DFT results

Formula, Symmetry, Case, Method, Remark, Critical defect concentration for a 10% drop in κL at 300 K [per cm³], Critical defect concentration for a 50% drop in κL at 300 K [per cm³]
germanium-I, -, "substitutional cadmium impurity, defects of charge -2, ignoring scattering from mobile carriers", r2SCAN + T-matrix and Boltzmann transport, this method missed its lab check on dopants that give free carriers, 7.6e+18, 1.9e+20
3C-gallium phosphide, -, "indium-on-gallium substitution, neutral charge state", PBEsol (partly with r2SCAN force constants) + T-matrix and Boltzmann transport, the same calculation in r2SCAN missed its lab check, 4e+18, 1e+20
beta-silicon nitride, -, "antimony-on-silicon substitution, q = +1, without phonon-carrier scattering, orientational average", HSE06 (partly with r2SCAN force constants) + T-matrix and Boltzmann transport, the same calculation in r2SCAN missed its lab check on dopants that give free carriers; the defect's scattering is probably a little low; may not be converged in the phonon mesh; this method makes the pure crystal's conductivity far too high; a defect's relative effect may be much too large, 2.5e+18, 4.2e+19
rock-salt magnesium oxide, -, "antimony-on-magnesium substitution, defects of charge +3, ignoring scattering from mobile carriers", r2SCAN + T-matrix and Boltzmann transport, this method missed its lab check on dopants that give free carriers; the defect's scattering is probably a little low, 1.9e+19, 2.5e+20
carbon (C), "Fd-3m, No. 227", "substitutional titanium impurity, neutral charge state", PBEsol (partly with r2SCAN force constants) + T-matrix and Boltzmann transport, "the same calculation in r2SCAN missed its lab check; from a small supercell, whose images affect the defect strongly", 1.3e+18, 1.9e+19
wurtzite indium nitride, -, "phosphorus-on-nitrogen substitution, defect charge q = 0, orientation-averaged", HSE06 (partly with r2SCAN force constants) + T-matrix and Boltzmann transport, the same calculation in r2SCAN missed its lab check, 1e+19, 1.6e+20
c-silicon, -, "substitutional magnesium impurity, defects of charge -2, ignoring scattering from mobile carriers", r2SCAN + T-matrix and Boltzmann transport, this method missed its lab check on dopants that give free carriers, 6.5e+18, 1.3e+20
3C-SiC, F-43m, "Sr on Si's site, charge +2, 2 unpaired electrons, no free-carrier scattering", PBEsol (partly with r2SCAN force constants) + T-matrix and Boltzmann transport, "the same calculation in r2SCAN missed its lab check on dopants that give free carriers; the defect's scattering is probably a little low; leaves out scattering by the defect's spin or reorientation; may not be converged in the phonon mesh; from a small supercell, whose images affect the defect strongly", 1.1e+18, 2.4e+19
B3 aluminum arsenide, -, "interstitial hydrogen atom, defects of charge +1, ignoring scattering from mobile carriers", HSE06 (partly with r2SCAN force constants) + T-matrix and Boltzmann transport, "the same calculation in r2SCAN missed its lab check on dopants that give free carriers; the defect's scattering is probably a little low; rough, as an atom is too loosely held to be harmonic", 2.3e+18, 3.9e+19
B3 aluminum antimonide, -, "nitrogen-on-antimony substitution, neutral charge state", r2SCAN + T-matrix and Boltzmann transport, this method missed its lab check, 2.8e+18, 5.3e+19
zinc-blende boron phosphide, "F-43m, No. 216", "oxygen-on-phosphorus substitution, defects of charge +1, ignoring scattering from mobile carriers", HSE06 (partly with r2SCAN force constants) + T-matrix and Boltzmann transport, the same calculation in r2SCAN missed its lab check on dopants that give free carriers, 5e+18, 6.6e+19
zinc-blende indium arsenide, -, "fluorine-on-arsenic substitution, neutral charge state, relaxed off-site F, interstitial-vacancy-like configuration", PBEsol (partly with r2SCAN force constants) + T-matrix and Boltzmann transport, "the same calculation in r2SCAN missed its lab check; the host's gap nearly or wholly closes in this functional; rough, as an atom is too loosely held to be harmonic", 2.5e+18, 4.2e+19
alpha-Al2O3, R-3c, "Ag on Al's site, charge -2, Ag relaxed off the site, no free-carrier scattering, averaged over directions", PBEsol (partly with r2SCAN force constants) + T-matrix and Boltzmann transport, the same calculation in r2SCAN missed its lab check on dopants that give free carriers; the defect's scattering is probably a little low; may not be converged in the phonon mesh, 1.5e+19, 2.4e+20
β-gallium oxide, "C2/m, No. 12", "carbon-on-oxygen substitution, 3-coordinated O site shared by two Ga tetrahedra, net charge +4, carbon shifted to an interstitial-like position next to the vacated site, phonon–carrier scattering omitted, orientation-averaged", PBEsol (partly with r2SCAN force constants) + T-matrix and Boltzmann transport, "the same calculation in r2SCAN missed its lab check on dopants that give free carriers; the defect's scattering is probably a little low; rough, as an atom is too loosely held to be harmonic", 6.2e+18, 9e+19
zinc-blende gallium arsenide, "F-43m, No. 216", "strontium-on-gallium substitution, charge state -1, off-center Sr, free-carrier scattering neglected", r2SCAN + T-matrix and Boltzmann transport, "this method missed its lab check on dopants that give free carriers; the defect's scattering is probably a little low; rough, as an atom is too loosely held to be harmonic", 2.2e+18, 4.9e+19
wurtzite aluminum nitride, "P6_3mc, No. 186", "carbon-on-aluminum substitution, neutral defect with 1 unpaired electron and off-site relaxation of C, mean over all directions", PBEsol (partly with r2SCAN force constants) + T-matrix and Boltzmann transport, the same calculation in r2SCAN missed its lab check; leaves out scattering by the defect's spin or reorientation, 1e+19, 1.4e+20